Simulation summary

Task: estimate the PBEsol result for the point defect $\mathrm{N_{O}}$ (site 4 of 4) in RbKNb$_{2}$O$_{6}$ (Amm2) (8.33% N doping).
Answer: net spin magnetisation per cell 1 μB and maximum local spin moment 0.517 μB